First-principles data

[hybrid DFT (HSE06)] Ta2O5 (space group Pmmn), -2% uniaxial strain along [001]: calculated E_g = 3.71 eV; vs experiment: unstrained Ta2O5 (phase not stated): band gap 4.0 eV
[hybrid DFT (HSE06)] manganese tetrathiomolybdate (space group P2/m): calculated E_g = 0.00 eV
[hybrid DFT (HSE06)] Y3Sc5O4 (space group C2): calculated E_g = 0.00 eV
[HSEsol] Zr2S (space group P63/mmc), under uniaxial strain of +1.5% in the [0001] direction: calculated E_g = 0.00 eV
[rVV10] Cu2ZrCl6 (space group R3): calculated E_g = 1.59 eV
[hybrid DFT (HSE06)] FeRuPt4 (space group Cmmm): calculated E_g = 0.00 eV
[hybrid DFT (HSE06)] CaSiTeO6 (space group P-6c2), under uniaxial strain of +3% in the [0001] direction: calculated E_g = 5.42 eV
[hybrid DFT (HSE06)] wurtzite cadmium(II) sulfide (space group P63mc), shear strain of +2.25% between the [0001] and [1-100] directions: calculated E_g = 1.97 eV; vs experiment: unstrained CdS (P63mc): band gap 2.4 eV (bulk)
[DD-r2SCANH] Al4CN2O (space group I-42m): calculated E_g = 3.73 eV
[DSH] Ga3AsN2 (space group Cmc21): calculated E_g = 2.47 eV
[GW (G₀W₀@r2SCAN)] CdInGaSnAs4 (space group I-4): calculated E_g = 0.43 eV
[DFT (LDA)] Hf2PtNi (space group Amm2): calculated E_g = 0.00 eV
[r2SCANh] PbSH2 (space group Cm): calculated E_g = 2.40 eV
[rVV10] ZrMoS4 (space group Pmmn), under uniaxial strain of +2.4% in the [100] direction: calculated E_g = 0.00 eV
[r2SCAN+D3(BJ)-ATM] BeAg2SnTe4 (space group I-42m): calculated E_g = 0.00 eV
[WC] LuRhF6 (space group R-3): calculated E_g = 1.85 eV